{"formula": "bixbyite In2O3", "sg": "#206", "case": "mercury at the indium position, charge 0, spin 1/2, on the In site with 6 O at a mean 2.19 Å, about C2 symmetry, nucleus: In with 6 O at 2.14 to 2.23 Å, 4.35 Å from the atom with the most spin, mean of 2 alike", "xc": "HSE06", "remark": "the isotropic part lacks core polarization", "isotropic part of the ¹¹⁵In hyperfine interaction [MHz]": -29.9, "¹¹⁵In anisotropic HF coupling A_aniso (A∥ = A_iso + 2A_aniso) [MHz]": -0.48}
{"formula": "zinc-blende InP", "sg": "F-43m", "case": "P on In's site next to a vacancy of In, charge 0, spin 1/2, about Cs symmetry, nucleus: In with 4 P at 2.55 to 2.57 Å, 2.55 Å from the atom with the most spin", "xc": "r2SCAN on HSE06 geometries", "remark": "a lower, rearranged state exists; the isotropic part lacks core polarization; in a test radical the isotropic part was over 25% off the all-electron value", "isotropic part of the ¹¹⁵In hyperfine interaction [MHz]": -85.8, "¹¹⁵In anisotropic HF coupling A_aniso (A∥ = A_iso + 2A_aniso) [MHz]": -1.31}
{"formula": "monoclinic HfO2", "sg": "P21/c", "case": "In on Hf's site next to Sn on Hf's site, charge 0, spin 1/2, about C1 symmetry, nucleus: In with 7 O at 2.10 to 2.38 Å, part of the defect, 2.22 Å from the atom with the most spin", "xc": "PBEsol on HSE06 geometries", "remark": "a lower, rearranged state exists; the isotropic part lacks core polarization", "isotropic part of the ¹¹⁵In hyperfine interaction [MHz]": -68.3, "¹¹⁵In anisotropic HF coupling A_aniso (A∥ = A_iso + 2A_aniso) [MHz]": -1.21}
{"formula": "InGaZnO4", "sg": "#10", "case": "oxygen vacancy complexed with the oxygen vacancy, Ga and Zn ordered in rows, charge +1, spin 1/2, on the O site with 3 In and 1 Zn at a mean 2.12 Å and the O site with 3 In and 1 Zn at a mean 2.12 Å, about C2h symmetry, nucleus: In with 5 O at 2.12 to 2.20 Å, with the most spin, mean of 2 alike", "xc": "r2SCAN on HSE06 geometries", "remark": "this charge is never the stable one; the isotropic part lacks core polarization", "isotropic part of the ¹¹⁵In hyperfine interaction [MHz]": 1150, "¹¹⁵In anisotropic HF coupling A_aniso (A∥ = A_iso + 2A_aniso) [MHz]": 30.4}
{"formula": "beta-Ga2O3", "case": "magnesium at the gallium position complexed with indium at the gallium position, charge +1, spin 1, on the Ga site with 6 O at a mean 2.00 Å and the Ga site with 6 O at a mean 2.00 Å, about C1 symmetry, nucleus: In with 6 O at 2.07 to 2.20 Å, part of the defect, 3.66 Å from the atom with the most spin", "xc": "PBEsol on HSE06 geometries", "remark": "the isotropic part lacks core polarization", "isotropic part of the ¹¹⁵In hyperfine interaction [MHz]": -9.80, "¹¹⁵In anisotropic HF coupling A_aniso (A∥ = A_iso + 2A_aniso) [MHz]": 0.39}
{"formula": "monoclinic ZrO2", "sg": "#14", "case": "indium at the zirconium position, charge +1, spin 1, about C1 symmetry, nucleus: In with 6 O at 2.08 to 2.34 Å, part of the defect, 2.21 Å from the atom with the most spin", "xc": "PBEsol on HSE06 geometries", "remark": "a lower, rearranged state exists; the isotropic part lacks core polarization", "isotropic part of the ¹¹⁵In hyperfine interaction [MHz]": -78.0, "¹¹⁵In anisotropic HF coupling A_aniso (A∥ = A_iso + 2A_aniso) [MHz]": 1.42}
{"formula": "B4 ZnO", "case": "nitrogen at the oxygen position complexed with indium at the zinc position, charge +1, spin 1/2, about C1 symmetry, nucleus: In with 3 O at 2.05 to 2.07 Å and 1 N at 2.07 Å, part of the defect, 2.07 Å from the atom with the most spin", "xc": "r2SCAN on HSE06 geometries", "remark": "the isotropic part lacks core polarization", "isotropic part of the ¹¹⁵In hyperfine interaction [MHz]": -199, "¹¹⁵In anisotropic HF coupling A_aniso (A∥ = A_iso + 2A_aniso) [MHz]": 3.43}